Computed values

Task: estimate the DFT-r2SCAN result for In2NaO4 (Fd-3m).
Answer: volume 14.1 Å³ per atom

Task: estimate the DFT-r2SCAN result for Mg3CdS4 (Pm-3m).
Answer: net magnetic moment 0.00 μB per atom